Computed values

With rev-vdW-DF2, we obtain for the band of the antisymmetric C-H stretch of CH3 bonded to N (the lower in wavenumber of 2 such; 5 modes per cell) at the reacting site after the step B-O-H* + Hf(NMe2)4 → B-O-Hf(NMe2)3* + HNMe2 (earlier: BCl3 binds at O-H and loses Cl as HCl, then H2O replaces the grafted group's Cl with OH, releasing HCl (twice)) on α-cristobalite SiO2(101) with 4.9 single silanols per nm² (1.6 nm² cell) (remark: such values missed their lab check in r2SCAN+rVV10; the product may have lower forms) a harmonic vibrational frequency (intensity-weighted average) of 2902 cm-1.

With r2SCAN, we obtain for a pair made of Y-site Al and O-site F in cubic yttria (charge -1, C1 symmetry, local vibrational mode: the highest of 2) (remark: its lab check passed, but had no case like this; the structure may be metastable in r2SCAN) a wave number within the harmonic approximation of 659 cm-1.